Computed values

## W(110) (clean surface), reaction MoCl5 → MoCl4* + Cl* at a full inhibitor layer of CF3COOH (bound by CF3COOH → C2OF3* + O* + ½ H2; 3.4 per nm²), less one molecule per cell,, lateral cell area: 1.48 nm²
optB88-vdW//r2SCAN+rVV10 results
remark: not checked against measurements; from a constrained structure, not a true saddle
transition-state energy (relative to the separated reactants): -2.55 eV
shift of the transition-state energy by the inhibitor (inhibited less uninhibited surface, each at its best site): 3.44 eV

## amorphous SiO2 with 4.1 OH per nm², reaction O-H* + HfCl4 → O-HfCl3* + HCl at a full inhibitor layer of butanoic acid (bound by nPrCOOH + OH* → C4H7O2* + H2O; 3.4 per nm²), 1.45 nm² cell
rev-vdW-DF2//r2SCAN+rVV10 results
remark: not checked against measurements; from a constrained structure, not a true saddle; one patch of a glass that a learned potential made; the slab has a lower form
transition-state energy (relative to the separated reactants): 0.62 eV
activation barrier (from the adsorbed state): 1.98 eV
shift of the transition-state energy by the inhibitor (inhibited less uninhibited surface, each at its best site): 1.09 eV